Computed values

[LDA] cubic Laves phase Pt2Ca: theoretical energy gap = 0.00 eV
[PBEsol] HfTi4N5 (I4/mmm): C33 = 590.4 GPa, C44 = 157.3 GPa, Poisson's ratio νH in the Hill approximation = 0.233, aggregate compressional wave velocity VP = 8.509 km/s, transverse elastic wave velocity in the polycrystal = 5.023 km/s, θD^el = 774.2 K
[PBEsol+D3] ordered InGaBiAs0.5Sb0.5 (C2, no. 5): electronic density of states near the Fermi level (within about 0.2 eV) = 0.055 states/eV per atom
[vdW-DF3-opt2] V3B2 (P4/mbm, no. 127), (001) in-plane biaxial strain of +1.6%, no out-of-plane cell relaxation: theoretical energy gap = 0.00 eV [lab value: unstrained V3B2 (P4/mbm): band gap = 0 eV (metallic, no gap)]